Ge(100)(2×1) with two Br atoms per dimer (one on each Ge), etch step (*Ge)2(*GeBr)GeBr + H(g) → (*Ge)(*GeBr)GeHBr + *Ge• (H• breaking the Ge-Ge back bond), simulation box with 1.28 nm² in-plane area | r2SCAN+rVV10 | length of the new Ge-H bond in the product 1.54 Å
H/Si0.5Ge0.5(100)-(2×1) at a coverage of one H on each dimer atom, etch step H(g) → H (on the site's neighbour Ge), with the surface's Ge-Ge parted (the first reaction of H• near the Ge-Ge back bond of (*Ge)(*Si)(*SiH)GeH), near the site: one Ge that starts bonded to Si at 2.38, Ge at 2.44, Ge at 2.44 and Ge at 2.46 Å, 1.22 nm² cell | r2SCAN+rVV10 (remark: one random arrangement of the alloy) | length of the new Ge-H bond in the product 1.57 Å